First-principles data

Sc4GeAsTe2 (P2/m, no. 10) was studied in r2SCAN, where its formation enthalpy equals -1.38 eV/atom. Within vdW-DF-C09, Pt2Ge (P63/mmc) (remark: doubtful: it includes the strain energy of another functional's geometry) is found to have a formation enthalpy of -0.19 eV/atom.